The (11-22) surface of Zr5Pb3Te (P63/mcm) was studied in r2SCAN meta-GGA, where its work function equals 4.06 eV. Within r2SCAN meta-GGA, the Y<sub>2</sub>CoGa<sub>8</sub>(112) surface (P4/mmm, No. 123) (treated as non-magnetic) is found to have a work function of 3.98 eV. The (11-20) surface of ZrTiAl (P63/mmc) was studied in r2SCAN+rVV10, where its work function equals 4.39 eV. the Sc<sub>2</sub>SiP(010) surface (Cmcm, No. 63) was studied in r2SCAN+rVV10, where its work function equals 4.23 eV.